r²SCAN gives Ti13O22 (Cmce) an average volume per atom of 12 A^3/atom.

the study of a defect (r2SCAN+rVV10, against HSE06's band edges) predicts that a Rh atom occupying a Sn lattice site in SnCdAg2Se2S2 (C2) has a defect formation energy at mid-gap under the most favorable growth conditions of 2.38 eV.

a search for hops corrected in HSE06 (with a learned potential, which alone relaxed some or all structures) predicts that GdWO4Br (P-1) has an Em (Cu_i, lowest-barrier path, HSE06) of 0.545 eV.

DD-r2SCANH gives monazite-type CaSO4 an Eg^dir − Eg (DD-r2SCANH) of 0.00 eV.

revTPSS gives Heusler AlMnFe2 (Fm-3m) an average volume per atom of 11 A^3/atom.

r²SCAN predicts that hexagonal PuAl3 (P63/mmc) has a magnetic moment per atom of 0.0 Bohr magnetons per atom.

r²SCAN predicts that AgZr2 (103) (I4/mmm) has a work function φ of 3.9 eV.

r²SCAN gives AgSrLiSiS4 (211) (I-4) a specific surface energy of 0.6 J/m^2.

r²SCAN gives In3PdCa2 (Cm) an average volume per atom of 25 A^3/atom.

HSE06+D3 predicts that TiSn3O8 (Immm) has a calculated E_gap of 3.9 eV.

r2SCAN+rVV10 predicts that a neutral In vacancy in In6S7 (P21/m) (In-rich) has a formation energy of 0.4 eV.

r²SCAN predicts that Rb2InGe4As7 (Cm) has an average volume per atom of 29 A^3/atom.

r²SCAN gives Hf3TaRu4 (P4/mmm) a bulk modulus of 222 GPa.

r²SCAN gives monoclinic Cu2GeS3 a bulk modulus of 82 GPa.

r²SCAN predicts that NbZr2B6 (0001) (P6/mmm) (remark: on the Zr side of (0001), nearest to Zr) has a r2SCAN activation energy for H2 dissociation from the gas phase of 0.14 eV and a TS energy for H2 bond scission calculated with the r2SCAN meta-GGA of 0.14 eV.

r²SCAN gives Zr3Sc (P63/mmc) a modulus of rigidity of 46 GPa and an elastic modulus (E) of 118 GPa.

r2SCAN+rVV10 gives AlGaSbAs (11-20) (R3m) a VBM depth below vacuum of 5.0 eV.

r2SCAN+rVV10 gives the (100) surface of (NO2)2(S3O10) (Cc) a specific surface energy of 0.1 J/m^2.

r²SCAN predicts that Mo2Nb6Hf (C2/m) has a crystallographic density Dx of 9.61 g/cm3, an energy above the convex hull of competing phases of 13 meV atom⁻¹, an atomisation energy per atom of 6.30 eV/atom and a N(EF) of 1.07 per eV per atom.

r2SCAN+rVV10 predicts that MgSr2TeO6 (20-1) (C2/m) has a specific surface energy of 1.6 J/m^2.

r²SCAN gives Sc4C2Se (R-3m) a surface energy of the most stable facet and termination of 1.00 J/m^2 and a work function Φ for the most stable facet and termination of 3.77 eV.

r2SCAN+U predicts that Mn7Si3O14 (P21) has a modulus of rigidity of 51 GPa and an elastic modulus (E) of 134 GPa.

the RPA on formation and cohesion (on r2SCAN's orbitals) predicts that ZrVN (P4/nmm) (remark: from hcp Zr) has a formation energy in the random phase approximation of -1.28 eV/atom.

r²SCAN predicts that W2K3N5 (I41) has a magnetic moment per atom of 0.0 Bohr magnetons per atom.

r²SCAN gives Nb5Sb4 (120) (I4/m) a specific surface energy of 0.9 J/m^2.

r²SCAN predicts that the (110) surface of MgCoSi2 (Cmcm) (remark: on (110), O next to Mg, H to Co) has a kinetic barrier to dissociation of surface-bound H2O with the r2SCAN meta-GGA of 0.57 eV, a TS energy for H2O bond scission calculated with the r2SCAN meta-GGA of -0.455 eV and a r²SCAN co-adsorption energy of adjacent H2O fragments of -1.75 eV.

r2SCAN, without spin-orbit coupling, at 300 K predicts that SnGeS2 (Pmc21) has a m*_DOS,e of 1.02 m_e and a hole DOS mass of 0.63 m_e.

r²SCAN gives Ni4Co3Hf2 (C2/m) an elongation of the crystal's equilibrium form of 1.01, a flatness of the Wulff construction of 1.028, a surface area fraction of the dominant form on the equilibrium crystal shape of 15 %, an area-weighted mean surface energy from the Wulff construction of 2.50 J/m^2, a formation energy of a 5 nm nanoparticle of -0.109 eV/atom and a Wulff shape sphericity Ψ of 0.96.

r²SCAN predicts that Fe9Ta2Tm (R-3m) (remark: 4f moments left out) has a maximum on-site magnetic moment of 2.66 μ_B, a magnetic polarization J of 1.30 T, a magnitude of the spin polarisation of the Fermi-level density of states of 7 % and an energy gain of the FM state over the most stable alternative spin configuration of 124 meV per magnetic atom.

the study of a defect (r2SCAN, against HSE06's band edges, with one trapped carrier's self-interaction removed) predicts that Na on Ca's site in calcium ferrite-type CaAl2O4 (Pnma) has a defect formation energy at mid-gap under the most favorable growth conditions of -1.09 eV.

r²SCAN gives ZnBeGe2N4 (Pc) an average volume per atom of 10 A^3/atom.

r²SCAN predicts that Cu2SiTe3 (010) (Cc) has a specific surface energy of 0.4 J/m^2.